| crystal | space group | functional | bulk modulus B0 [GPa] |
|---|---|---|---|
| Fe3Rh4In | P4/mmm | r²SCAN | 199 |
| SiI4 | I-42m | r²SCAN | 3 |
| Cu2MgGeSe4 | Pc | r2SCAN+rVV10 | 65 |
| alpha-Co2Si | - | r²SCAN | 235 |
| ZrMoO5 | C2/c | r²SCAN | 37 |
| ZrTiMn4 | F-43m | PBEsol | 209 |
| Co2GeSi | P21 | r²SCAN | 209 |
| Li4Cu9AlAs2Cl2 | P4mm | r²SCAN | 65 |
| rutile-type IrO2 | - | r²SCAN | 299 |
| CsSrFe3O6 | P2_1 | r2SCAN+U | 46 |
| Ti5V2MnC8 | I4/mmm | r²SCAN | 274 |
| Sb2B3N3Te3 | P321 | r²SCAN | 45 |
| InBi | Pnnm | r2SCAN+rVV10 | 31 |
| MnTcO3 | R-3 | r2SCAN+U | 164 |
| Li6Ba6BeB47 | P4mm | r²SCAN | 141 |
| Be2V(PO4)2 | P-3 | r2SCAN+U | 138 |